{"formula": "(112̄0)-oriented CrTiC₂ surface", "sg": "R3̄m", "case": "7.3 Å slab", "xc": "r2SCAN+rVV10", "remark": "doubtful: it includes the strain energy of another functional's geometry", "specific surface energy [J m⁻²]": 3.30}
{"formula": "delta′-NbN", "sg": "P63/mmc", "case": "(10-10) surface, 5.1 Å film", "xc": "DFT-PBE", "remark": "doubtful: it includes the strain energy of another functional's geometry", "specific surface energy [J m⁻²]": 2.10}
{"formula": "(110)-oriented zinc blende copper monochloride surface", "case": "5.7 Å slab", "xc": "PET-MAD-S 1.6 (machine-learned potential)", "specific surface energy [J m⁻²]": 0.02}
{"formula": "FeSi-type RuSi", "sg": "P213", "case": "(001) surface, 4.7 Å film", "xc": "DFT-PBE", "remark": "doubtful: it includes the strain energy of another functional's geometry", "specific surface energy [J m⁻²]": 1.96}
{"formula": "(010)-oriented AlIn₃As₄ surface", "sg": "Cm", "case": "10.5 Å slab", "xc": "DFT-PBEsol", "remark": "doubtful: it includes the strain energy of another functional's geometry", "specific surface energy [J m⁻²]": 0.59}
{"formula": "(110)-oriented bcc indium metal surface", "case": "5.4 Å slab", "xc": "optB88-vdW", "specific surface energy [J m⁻²]": 0.45, "observed": "In (I4/mmm): mean surface energy 0.63 J/m² (generally measured just below the melting point)"}
{"formula": "NbCo3", "sg": "P63/mmc", "case": "(10-10) surface, 9.0 Å film", "xc": "DFT-r2SCAN", "remark": "doubtful: it includes the strain energy of another functional's geometry", "specific surface energy [J m⁻²]": 3.01}
{"formula": "Co2PtNi2", "sg": "R3m", "case": "(11-20) surface, 5.1 Å film", "xc": "EAM (force field)", "specific surface energy [J m⁻²]": 2.32}
{"formula": "(101̄0)-oriented ZrHf₂CN₂ surface", "sg": "P3̄m1", "case": "5.6 Å slab", "xc": "optB88-vdW", "remark": "doubtful: it includes the strain energy of another functional's geometry", "specific surface energy [J m⁻²]": 3.08}
{"formula": "(110)-oriented Li₂ClBr surface", "sg": "P4/mmm", "case": "16.0 Å slab", "xc": "MACE-MPA-0 (machine-learned potential)", "specific surface energy [J m⁻²]": 0.12}
{"formula": "Ag3CuSn2", "sg": "Immm", "case": "(010) surface, 8.4 Å film", "xc": "DFT-PBE", "remark": "doubtful: it includes the strain energy of another functional's geometry", "specific surface energy [J m⁻²]": 0.76}
{"formula": "Mg2PCl", "sg": "P-6m2", "case": "(11-20) surface, 6.7 Å film", "xc": "DFT (LDA)", "remark": "doubtful: it includes the strain energy of another functional's geometry", "specific surface energy [J m⁻²]": 0.43}
{"formula": "(001)-oriented FeB-type titanium monoboride surface", "case": "4.5 Å slab", "xc": "DFT-PBE", "remark": "doubtful: it includes the strain energy of another functional's geometry", "specific surface energy [J m⁻²]": 3.19}
{"formula": "(010)-oriented Ru₂WZr₃Si₃ surface", "sg": "Amm2", "case": "11.9 Å slab", "xc": "BLYP", "remark": "doubtful: it includes the strain energy of another functional's geometry", "specific surface energy [J m⁻²]": 1.98}
{"formula": "wurtzite AlSb", "sg": "P63mc", "case": "(11-20) surface, 8.7 Å film", "xc": "DFT-PBEsol", "specific surface energy [J m⁻²]": 0.57}
{"formula": "BN", "sg": "F-43m", "case": "(110) surface, 7.6 Å film", "xc": "MACE-MPA-0 (machine-learned potential)", "specific surface energy [J m⁻²]": 2.85}
{"formula": "ScGaZnO4", "sg": "R3m", "case": "(11-20) surface, 8.2 Å film", "xc": "DFT-PBEsol", "specific surface energy [J m⁻²]": 1.14}
{"formula": "(100)-oriented BiYNa surface", "sg": "I4/mmm", "case": "9.6 Å slab", "xc": "SevenNet-0 (machine-learned potential)", "specific surface energy [J m⁻²]": 0.41}
{"formula": "GaAl", "sg": "R-3m", "case": "(10-10) surface, 10.0 Å film", "xc": "RPBE", "remark": "doubtful: it includes the strain energy of another functional's geometry", "specific surface energy [J m⁻²]": 0.46}
{"formula": "tungsten digermanide (WGe₂)", "sg": "I4/mmm", "case": "(110) surface plane, 11.7 Å slab", "xc": "DFT-PBE", "specific surface energy [J m⁻²]": 1.62}
{"formula": "(0001)-oriented A-type lutetium(III) oxide surface", "sg": "P3̄m1", "case": "17.3 Å slab", "xc": "WC", "remark": "doubtful: it includes the strain energy of another functional's geometry", "specific surface energy [J m⁻²]": 0.88}
{"formula": "LiCl", "sg": "P63mc", "case": "(10-10) surface, 13.6 Å film", "xc": "DFT (LDA)", "remark": "doubtful: it includes the strain energy of another functional's geometry", "specific surface energy [J m⁻²]": 0.28}
{"formula": "NaGdO2", "sg": "I41/amd", "case": "(001) surface, 8.0 Å film", "xc": "SevenNet-l3i5 (machine-learned potential)", "specific surface energy [J m⁻²]": 0.62}
{"formula": "metallic rhodium (Rh)", "case": "(110) surface plane, 5.3 Å slab", "xc": "DFT (LDA)", "remark": "doubtful: it includes the strain energy of another functional's geometry", "specific surface energy [J m⁻²]": 3.11}